Mn3Ir8Al5 (Pm-3m) / r2SCAN meta-GGA / volume 14 Å³ per atom
CeNi2Pt3 (P6/mmm) / DFT (PBE) / volume 17 Å³ per atom
P4S3Br2 (C2) / r2SCAN+D4 / volume 29 Å³ per atom
MgIn2Te4 (I-4) / rev-vdW-DF2 / volume 35 Å³ per atom
Cs3Co3FeO8 (P2) / r2SCAN+U / volume 19 Å³ per atom
Mn2Fe2O5 (Cmcm) / r2SCAN+rVV10 / volume 10 Å³ per atom
CrMo2O8 (C2/m) / r2SCAN+U / volume 14 Å³ per atom
Cs2Ni2As2O3(AsO4)2 (P1) / r2SCAN+U / volume 18 Å³ per atom
KCrO2(AsO4) (P-1) / r2SCAN+rVV10 / volume 13 Å³ per atom
TmHf5NiTe2 (Amm2) / r2SCAN meta-GGA / volume 21 Å³ per atom
CsRuNb2Te6 (P21/m) / r2SCAN+rVV10 / volume 34 Å³ per atom
La2NiNpO6 (P21/c) / r2SCAN meta-GGA / volume 14 Å³ per atom
Ti4WMoGa2 (P4/mmm) / r2SCAN meta-GGA / volume 16 Å³ per atom
Cr3MoSe6 (R-3) / r2SCAN meta-GGA / volume 21 Å³ per atom
Tb3BiO6 (R3) / r2SCAN meta-GGA / volume 15 Å³ per atom
Cs3Fe2Cl7F2 (C2) / r2SCAN+U+rVV10 / volume 27 Å³ per atom